DFT results

triclinic ordered Sn0.5Ge0.5Se1.5S0.5 [P1] | PBE+D3(BJ) (remark: doubtful: it includes the strain energy of another functional's geometry) | energy of mixing from SnGeS4 and SnGeSe4 in the I-4 structure 2.504 meV/atom